DFT-r2SCAN run on tetragonal CaPd2P2 [I4/mmm] finished: DOS(EF) = 0.35 per eV per atom
DFT-r2SCAN run on YMn6Sn6 [P6/mmm] finished: DOS(EF) = 0.63 per eV per atom